crystal, symmetry, system, lab value, functional, remark, result
cubic tin antimonide (SnSb), Fm-3m, with the lattice vectors of SnAs, -, GGA-PBE, -, avg. NN distance rNN 2.903 angstrom; average distance from the Sb site to its 6 nearest neighbors 2.903 angstrom
monoclinic KLi7Fe2O6, C2/m, -, -, PBE+U, -, V/N 11.7 A^3/atom
InGaAl2N4, I-4, at 10 GPa, -, PET-MAD-S 1.6 (machine-learned potential), -, V/N 11.2 A^3/atom
hcp Sc, P63/mmc, "+2.25% biaxial strain in the (10-10) plane, other dimensions held", -, r²SCAN, -, avg. NN distance rNN 3.287 angstrom; shortest Sc nearest-neighbour distance 3.287 angstrom; distance from scandium to the furthest atom in its first coordination sphere 3.404 angstrom
tin monoxide (SnO), -, two-dimensional structure, -, PBE+D3(BJ), -, conduction band minimum below the vacuum level 2.40 eV
rutile nickel(II) fluoride, -, -, "ordered moment = 2 μB (tetragonal, for Ni, 23 K)", PBE+U, -, largest on-site spin moment 1.810 μB
monoclinic MoTa2VO8, Cm, +0.5% (001) biaxial strain, -, GGA-PBE, -, magnetic moment 0.25 μ_B/atom
rhombohedral TiHfCN, R3m, -, -, GGA-PBE, -, N(E) within ~0.2 eV of EF 0.311 states/eV per atom; mean Fermi speed 6.383 10⁵ m/s
monoclinic Y3ScSi6N8O6, Cm, [100] axis strained uniaxially by +1%, -, SevenNet-0 (machine-learned potential), -, "E(ε) − E(0) 0.882 meV per atom; σ (uniaxial, tension positive) 2.384 GPa"
GeVN2F2, Pm, -, -, GGA-PBEsol, -, magnetic moment 0.16 μ_B/atom
monoclinic W2Mo2Ge3Si5, Pm, [010] axis strained uniaxially by +1%, -, MACE-MPA-0 (machine-learned potential), -, V/N 14.3 A^3/atom
tetragonal Ba2TaZrO6, P4/mmm, -, -, MACE-MPA-0 (machine-learned potential), -, ΔHf -3.18 eV per atom
monoclinic Na3Ag2Cl5, C2/m, "uniaxial [001] strain of +1.5%, laterally clamped", -, PET-OMat-S (machine-learned potential), -, "E(ε) − E(0) 0.698 meV per atom; σ (uniaxial, tension positive) 0.656 GPa"
GeSiO4, Cmmm, +0.75% uniaxial strain along [100], -, GW (G0W0@PBE), -, calculated lowest direct bandgap 5.487 eV
tetragonal TiNiSi2, P4/mmm, -3% (001) biaxial strain, -, PET-OMat-S (machine-learned potential), -, V/N 12.4 A^3/atom
In3AlO6, R3, -, -, r²SCAN, without LO-TO splitting, highest optical phonon frequency at Γ 650 cm⁻¹